1. zincblende cadmium monosulfide, -0.5% biaxial strain in the (110) plane: PBEsol (remark: doubtful) average ε∞ 6.435, polarization-averaged long-wavelength refractive index 2.537; vs experiment: unstrained CdS (hawleyite, F-43m): refractive index 2.5 (at 589 nm); unstrained CdS (zincblende, F-43m): electronic permittivity 5.27